Simulation summary

At the r2SCAN+rVV10 level, a single quintuple layer of In2SSe2 in the α-In2Se3 type with S-In-Se-In-Se atomic sheets from the bottom (uniform polarization switching at frozen lattice from the bottom-fourfold, top-sixfold state, s is the path length over every atom, polar form with fourfold metal below) (remark: not checked against measurements) shows a relative energy at s = 4.97 Å of 6.8 meV per 5-atom cell.
According to PBEsol on HSE06 geometries, N on As's site next to Si on Ga's site in zinc-blende GaAs (F-43m) (charge 0, spin 1/2, about Cs symmetry, nucleus: As with 1 Si at 2.45 Å and 3 Ga at 2.48 to 2.51 Å, 2.45 Å from the atom with the most spin, mean of 2 alike) (remark: this charge is never the stable one; probably depends on the cell's size) has a quadrupole coupling constant e²qQ/h of ⁷⁵As of 60.8 MHz and a site spin magnetisation (Voronoi-cell integration) of 0.025 electrons.
At the harmonic transition-state theory on rev-vdW-DF2 level, the reaction Ir(MeCp)(chd)* + O* → Ir(chd)* + cyclo[C(CH3)(O)CHCHCHCH]* on Ir(111) precovered with 7.4 O per nm² (1.61 nm² cell, chd: 1,3-cyclohexadiene) (remark: this method missed its lab check on clean surfaces' barriers; an adsorbed state may be short-lived; the path may rise further; only an estimate, as no saddle converged; may be too fast, as any rise to the separated fragments isn't counted) shows a log10 of the forward rate constant in site⁻¹ s⁻¹ at 200 °C and unit coverages of -8.0, a log10 of the forward rate constant in site⁻¹ s⁻¹ at 300 °C and unit coverages of -4.1 and a log10 of the forward rate constant in site⁻¹ s⁻¹ at 400 °C and unit coverages of -1.4.
At the ωB97M-V/SMD//B3LYP-D4 with 12 explicit outer waters level, the reaction [Ga(C5H7O2)(H2O)4]²⁺ + C5H7O2⁻ ⇌ [Ga(C5H7O2)2(H2O)2]⁺ + 2 H2O in aqueous solution (ligand, in any protonation state: acetylacetonate) (remark: this method missed its lab check; the method's mean absolute error on like measurements is 2.5 log units) shows a lg K for complex formation at 25 °C of 11.0 and a standard-state reaction Gibbs free energy (25 °C) of -62.5 kJ/mol.